Computed values

Crystal	Method	Remark	Energy of substitutional Al above the most favourable Al configuration there [eV]	Energy of the Al–vacancy complex on Ir sites above the most stable Al configuration there [eV]	Energy of interstitial or interstitialcy Al above the most favourable Al configuration there [eV]
Al diffusion along the Σ9 (221)[1-10] symmetric tilt grain boundary in fcc Ir	RPBE	the same calculation in r2SCAN missed its lab check	0.00	1.11	1.16